First-principles data

When Zr₄Nb₄AlGa₃ [Amm2] is calculated with HSE12s, the DOS near EF (about ±0.4 eV) is 0.676 states/eV per atom.
When Hf₃TaPd₂Si₄ [Cm] is calculated with HSE06, the DOS near EF (about ±0.4 eV) is 0.365 states/eV per atom and the mixing energy relative to Hf₂PdSi₂ and Ta₂PdSi₂ in the Immm structure is -2.786 meV atom⁻¹.
We ran r2SCAN+SOC on Mo₄Ag [P1̄] and found that its DOS near EF (about ±0.4 eV) is 0.869 states/eV per atom.
When Ti₄CuZn [P4/mmm] is calculated with r²SCAN, the DOS near EF (about ±0.4 eV) is 0.794 states/eV per atom and the largest normal-mode wavenumber at the simulation cell's Brillouin-zone center is 294.1 cm-1.
We ran LDA on InAuCu₂Sn₈ [I4/mmm] and found that its DOS near EF (about ±0.4 eV) is 0.446 states/eV per atom.
When ZrSnSe4 [P-1] is calculated with vdW-DF2, the DOS near EF (about ±0.4 eV) is 0.490 states/eV per atom.
When La2Y2PSbBi2 [P2/m] is calculated with HISS, the DOS near EF (about ±0.4 eV) is 0.091 states/eV per atom, the largest normal-mode wavenumber at the simulation cell's Brillouin-zone center is 225.8 cm-1 and the mixing energy relative to La₄PSbBi₂ and Y₄PSbBi₂ in the P2/m structure is 25.46 meV atom⁻¹.
When Ni₃Sn₂Pb [R32] is calculated with N12, the DOS near EF (about ±0.4 eV) is 0.524 states/eV per atom.
We ran LDA on Ga₄N₃As [Cm] and found that its DOS near EF (about ±0.4 eV) is 0.067 states/eV per atom.
When ZrTe₂Cl₂ [C2/m] is calculated with r2SCAN+D3(BJ), the DOS near EF (about ±0.4 eV) is 0.170 states/eV per atom and the largest normal-mode wavenumber at the simulation cell's Brillouin-zone center is 281.0 cm-1.
We ran LDA on YFe₂Al₂C [P4/mmm] and found that its DOS near EF (about ±0.4 eV) is 0.594 states/eV per atom.
We ran LDA on In₄NAs₃ [Pmm2] and found that its DOS near EF (about ±0.4 eV) is 0.080 states/eV per atom.
We ran r2SCAN+rVV10+SOC on Ta₂NbRu₆Pt₃ [C2/m] and found that its DOS near EF (about ±0.4 eV) is 0.682 states/eV per atom.
When AlPt [P4/mmm] is calculated with optB86b-vdW, the DOS near EF (about ±0.4 eV) is 0.344 states/eV per atom.
We ran HSE06 on W2Ti4C5Si [P3m1] and found that its DOS near EF (about ±0.4 eV) is 0.366 states/eV per atom.
When Gd₃ZrO [P4̄m2] is calculated with PBEsol, the DOS near EF (about ±0.4 eV) is 1.063 states/eV per atom and the maximum local spin moment is 6.941 μ_B.